DFT results

Task: estimate the r²SCAN+rVV10 result for IrSbS (Pca2<sub>1</sub>).
Answer: volumetric mass density 10.36 g/cc, formation energy ΔE<sub>cp</sub> relative to the most competing phases -117 meV atom⁻¹ and energy of cohesion 5.09 eV atom⁻¹
In the lab, IrSbS (tolovkite, P213) shows a density of 10.5 g/cm³ (calculated from X-ray cell).

Q: What does r2SCAN give for YNiSi3 (Cmmm)?
A: The volumetric mass density is 4.74 g/cc, the formation energy ΔE<sub>cp</sub> relative to the most competing phases is -12 meV atom⁻¹, the energy of cohesion is 5.26 eV atom⁻¹ and the N(E<sub>F</sub>) is 0.24 per eV per atom.

Task: estimate the r2SCAN result for ScGeS (P4/nmm).
Answer: volumetric mass density 4.56 g/cc, formation energy ΔE<sub>cp</sub> relative to the most competing phases 138 meV atom⁻¹, energy of cohesion 4.94 eV atom⁻¹ and N(E<sub>F</sub>) 0.32 per eV per atom

Q: What does r²SCAN+rVV10 give for Cd<sub>4</sub>MgSe<sub>5</sub> (I-4)?
A: The volumetric mass density is 5.17 g/cc, the formation energy ΔE<sub>cp</sub> relative to the most competing phases is 6 meV atom⁻¹ and the energy of cohesion is 2.93 eV atom⁻¹.